Calculated properties

aqueous-phase attack of the OH⁻ ion that cleaves the Si–N bond of Si(NH2)2(OH)-NHSiH3 (a cluster representing silicon nitride), microsolvated by 6 extra waters, 1 mol/L etchant, associative route
functional: ωB97M-V/SMD//B3LYP-D4
remark: this method missed its lab check
electronic energy of the third intermediate relative to the separated reactants (adduct): -74.6 kJ/mol
electronic energy of the fourth transition state relative to the separated reactants (H transfer): -29.5 kJ/mol
electronic energy of the fourth intermediate relative to the separated reactants (adduct): -49.5 kJ/mol
electronic energy of the fifth transition state relative to the separated reactants (Si-N breaks and H transfer): -41.3 kJ/mol
electronic energy of the product complex relative to the separated reactants: -102.7 kJ/mol